First-principles data

PBEsol predicts that KTlCdZrS4 [I222] has a mean electron effective mass of 0.75 m_e. r2SCAN+D3(BJ) predicts that Zr2SnS6 [P-3m1] ((0001)-plane biaxial strain: -1.2%) has a mean electron effective mass of 0.55 m_e. PBEsol predicts that chalcopyrite lithium gallium ditelluride (remark: doubtful) has a mean electron effective mass of 0.50 m_e. TM gives C14H16N2Se6 [P-1] (at 4 GPa) a mean electron effective mass of 1.53 m_e. AM05 gives Li2AlGaSSe3 [P1] a mean electron effective mass of 0.28 m_e. r2SCAN+D3(BJ) predicts that C4H10N2O4 [P2_1/c] (remark: doubtful) has a mean electron effective mass of 3.86 m_e. PBEsol gives Zn2AlNSe2 [Cmc2_1] a mean electron effective mass of 0.15 m_e. PBEsol predicts that Mg3Cd4Se7 [R3m] (fixed Mg3Zn4Se7 cell) has a mean electron effective mass of 0.13 m_e.